compound, symmetry, method, G [GPa], elastic modulus [GPa]
CoGe2, Fm-3m, PBEsol, 41, 113
orthorhombic TaAsSe, Immm, r2SCAN+rVV10, 64, 164
CuAu2TaSe4, P-42m, r2SCAN, 19, 47
fluorite-type mercury(II) fluoride, -, r2SCAN, 19, 53
orthorhombic bismuth pyrotitanate (Bi2Ti2O7), P212121, r2SCAN+U, 57, 148
CoMoN2, P63/mmc, r2SCAN, 134, 346
rhombohedral In2La3Ca3, R-3m, r2SCAN, 23, 57
rhombohedral Au4Ca3, R-3, r2SCAN, 18, 49